{"compound": "CuSc2B4O10", "space_group": "P21/c", "method": "HSE", "max abs(m) in Cu atomic spheres [μ_B]": 0.75}
{"compound": "rhombohedral Ba2NiPPt6", "space_group": "R-3m, No. 166", "method": "r²SCAN", "Ni quadrupolar coupling constant CQ (absolute value) [MHz]": 1.25, "highest Ni NQR frequency [MHz]": 0.627, "electric field gradient Vzz at P [×10²¹ V/m²]": 2.36, "quadrupole asymmetry parameter for phosphorus": 0.00}